Task: estimate the r2SCAN+rVV10 result for rhombohedral Sb2Te2S (R-3m) (300 K).
Answer: median mean free path (MFP) of heat-conducting phonons 16 nm, median v_g (heat carriers) 1.6 km s⁻¹ and median lifetime of heat-carrying phonons 11 ps

Task: estimate the r2SCAN+rVV10 result for Cu2SnTe3 (Imm2) (at 300 K).
Answer: median mean free path (MFP) of heat-conducting phonons 120 nm, median v_g (heat carriers) 1.9 km s⁻¹ and median lifetime of heat-carrying phonons 57 ps

Q: What does r2SCAN+U give for rhombohedral ZnCoTi(PO4)3 (R3c) (300 K)?
A: The median mean free path (MFP) of heat-conducting phonons is 16 nm, the median v_g (heat carriers) is 3.6 km s⁻¹ and the median lifetime of heat-carrying phonons is 3.7 ps.

Task: estimate the r2SCAN+rVV10 result for RbKHg2As2 (P-3m1) (at 300 K).
Answer: median mean free path (MFP) of heat-conducting phonons 17 nm, median v_g (heat carriers) 1.6 km s⁻¹ and median lifetime of heat-carrying phonons 8.4 ps

Task: estimate the r2SCAN+rVV10 result for trigonal strontium astatide (P-3m1) (300 K).
Answer: median mean free path (MFP) of heat-conducting phonons 14 nm, median v_g (heat carriers) 0.99 km s⁻¹ and median lifetime of heat-carrying phonons 13 ps

Task: estimate the r2SCAN meta-GGA result for ScF3 (R-3c) (at 300 K).
Answer: median mean free path (MFP) of heat-conducting phonons 2.3 nm, median v_g (heat carriers) 3.2 km s⁻¹ and median lifetime of heat-carrying phonons 0.60 ps

Task: estimate the r2SCAN meta-GGA result for monoclinic ordered CuSiAs0.5P1.5 (C2) (300 K).
Answer: median mean free path (MFP) of heat-conducting phonons 100 nm, median v_g (heat carriers) 3.0 km s⁻¹ and median lifetime of heat-carrying phonons 31 ps

Task: estimate the r2SCAN meta-GGA result for monoclinic strontium magnesium aluminum nitride (SrMg2Al2N4) (Cm) (300 K).
Answer: median mean free path (MFP) of heat-conducting phonons 38 nm, median v_g (heat carriers) 3.9 km s⁻¹ and median lifetime of heat-carrying phonons 11 ps

Task: estimate the r2SCAN meta-GGA result for monoclinic silver niobium oxide (Ag2Nb4O11) (Cc) (300 K).
Answer: median mean free path (MFP) of heat-conducting phonons 1.2 nm, median v_g (heat carriers) 1.8 km s⁻¹ and median lifetime of heat-carrying phonons 0.57 ps

Task: estimate the r2SCAN meta-GGA result for Ba2ScIrO6 (Fm-3m) (at 600 K).
Answer: median mean free path (MFP) of heat-conducting phonons 24 nm, median v_g (heat carriers) 3.0 km s⁻¹ and median lifetime of heat-carrying phonons 7.3 ps

Task: estimate the r2SCAN+U result for SrMgVF6 (P-31c) (at 600 K).
Answer: median mean free path (MFP) of heat-conducting phonons 11 nm, median v_g (heat carriers) 2.7 km s⁻¹ and median lifetime of heat-carrying phonons 3.7 ps

Task: estimate the r2SCAN meta-GGA result for cubic Ga4As3N (P-43m) (300 K).
Answer: median mean free path (MFP) of heat-conducting phonons 140 nm, median v_g (heat carriers) 2.5 km s⁻¹ and median lifetime of heat-carrying phonons 56 ps